We ran r2SCAN on an O atom (bonded to 3 Zn; 3.07 Å from the defect) at interstitial H (charge -1; as H on metal; nearest metals Zn at 1.7 Å, Zn at 1.8 Å, Zn at 2.7 Å, Zn at 3.0 Å and Zn at 3.3 Å) in Ga-Zn-O in the amorphous phase (Ga:Zn at. ratio 1:2) (remark: not checked against measurements; a learned potential made the glass; usually not the lowest form at this charge; includes a lasting rearrangement of the glass; without the cell's charged background, about 0.2 eV higher per unit of positive charge; with the core hole its sign may differ) and found that its initial-state ΔBE(O 1s) vs. the O mean in the defect-free film is -0.52 eV and its initial-state oxygen 1s core-electron binding energy minus that of the same atom without the defect is -0.04 eV.
When an O atom (bonded to 2 In and 1 Ga; 2.83 Å from the defect) at interstitial H (charge +1; as a hydroxyl; nearest metals In at 2.6 Å, In at 2.6 Å, In at 2.6 Å, Ga at 2.7 Å and In at 2.8 Å) in non-crystalline In–Ga–Zn oxide with [In]:[Ga]:[Zn] = 3:1:1 is calculated with r2SCAN (remark: not checked against measurements; a learned potential made the glass; includes a lasting rearrangement of the glass; without the cell's charged background, about 0.2 eV higher per unit of positive charge; with the core hole its sign may differ), the initial-state ΔBE(O 1s) vs. the O mean in the defect-free film is 0.07 eV and the initial-state oxygen 1s core-electron binding energy minus that of the same atom without the defect is 0.14 eV.
When an O atom (bonded to 2 Ga and 1 Zn; 3.61 Å from the defect) at an O vacancy (charge 0; the missing O was bonded to 3 Ga; nearest metals Ga at 1.5 Å, Ga at 1.7 Å, Ga at 2.4 Å, Ga at 3.1 Å and Ga at 3.4 Å) in Ga-Zn-O in the amorphous phase (Ga:Zn at. ratio 5:1) is calculated with r2SCAN (remark: not checked against measurements; a learned potential made the glass; with the core hole its sign may differ), the initial-state ΔBE(O 1s) vs. the O mean in the defect-free film is 0.20 eV and the initial-state oxygen 1s core-electron binding energy minus that of the same atom without the defect is 0.06 eV.
We ran r2SCAN on an O atom (bonded to 1 In and 3 Zn; 3.21 Å from the defect) at an O vacancy holding one H (charge +1; as H on metal; the missing O was bonded to 4 Zn; nearest metals Zn at 1.9 Å, Zn at 2.0 Å, Zn at 2.2 Å, Zn at 2.3 Å and Zn at 2.7 Å) in In-Zn-O in the amorphous phase (In:Zn at. ratio 1:5) (remark: not checked against measurements; a learned potential made the glass; without the cell's charged background, about 0.2 eV higher per unit of positive charge; with the core hole its sign may differ) and found that its initial-state ΔBE(O 1s) vs. the O mean in the defect-free film is 0.05 eV and its initial-state oxygen 1s core-electron binding energy minus that of the same atom without the defect is 0.01 eV.
When an O atom (bonded to 3 Ga and 1 Zn; to 3 Ga without the defect; 3.30 Å from the defect) at interstitial H (charge +1; as a hydroxyl; nearest metals Ga at 2.4 Å, Zn at 2.5 Å, Ga at 3.1 Å, Ga at 3.2 Å and Ga at 3.3 Å) in non-crystalline In–Ga–Zn oxide with [In]:[Ga]:[Zn] = 1:4:1 is calculated with r2SCAN (remark: not checked against measurements; a learned potential made the glass; includes a lasting rearrangement of the glass; without the cell's charged background, about 0.2 eV higher per unit of positive charge; with the core hole its sign may differ), the initial-state ΔBE(O 1s) vs. the O mean in the defect-free film is 0.26 eV and the initial-state oxygen 1s core-electron binding energy minus that of the same atom without the defect is 0.06 eV.
We ran r2SCAN on an O atom (bonded to 1 In and 2 Ga; 3.16 Å from the defect) at interstitial H (charge -1; as a hydroxyl; nearest metals Zn at 2.5 Å, Zn at 2.5 Å, Ga at 2.6 Å, Ga at 2.6 Å and Ga at 2.9 Å) in non-crystalline In–Ga–Zn oxide with [In]:[Ga]:[Zn] = 1:2:1 (remark: not checked against measurements; a learned potential made the glass; metals trap two of the electrons, and in HSE06 such forms are almost never as stable as charge +1; includes a lasting rearrangement of the glass; without the cell's charged background, about 0.2 eV higher per unit of positive charge; with the core hole its sign may differ) and found that its initial-state ΔBE(O 1s) vs. the O mean in the defect-free film is 0.28 eV and its initial-state oxygen 1s core-electron binding energy minus that of the same atom without the defect is 0.13 eV.
When an O atom (bonded to 4 In; 3.51 Å from the defect) at an O vacancy holding two H (charge +2; as one H on metal and a hydroxyl; the missing O was bonded to 4 In; nearest metals In at 2.0 Å, In at 2.3 Å, In at 2.4 Å, In at 2.9 Å and In at 4.0 Å) in In2O3 (amorphous) is calculated with r2SCAN (remark: not checked against measurements; a learned potential made the glass; without the cell's charged background, about 0.2 eV higher per unit of positive charge; with the core hole its sign may differ), the initial-state ΔBE(O 1s) vs. the O mean in the defect-free film is -0.07 eV and the initial-state oxygen 1s core-electron binding energy minus that of the same atom without the defect is 0.08 eV.
When an O atom (bonded to 3 Ga; 3.78 Å from the defect) at interstitial H (charge +1; as a hydroxyl; nearest metals Ga at 2.3 Å, Ga at 2.6 Å, Ga at 2.7 Å, Ga at 2.7 Å and Ga at 2.9 Å) in Ga2O3 (amorphous) is calculated with r2SCAN (remark: not checked against measurements; a learned potential made the glass; without the cell's charged background, about 0.2 eV higher per unit of positive charge; with the core hole its sign may differ), the initial-state ΔBE(O 1s) vs. the O mean in the defect-free film is 0.13 eV and the initial-state oxygen 1s core-electron binding energy minus that of the same atom without the defect is 0.14 eV.